DFT results

Q: What does GGA-PBEsol give for SrPd6Bi (Cmmm) (on the lattice of CaPd6Bi)?
A: The avg. NN distance r_NN is 2.817 Å and the Sr-site bond length averaged over the 12 nearest neighbours is 2.885 Å.

Task: estimate the r2SCAN meta-GGA result for C1 Mo3 N2 Ti3 (#157) (fixed Zr3Ti3CN2 cell).
Answer: avg. NN distance r_NN 2.155 Å and Mo-site bond length averaged over the 3 nearest neighbours 2.189 Å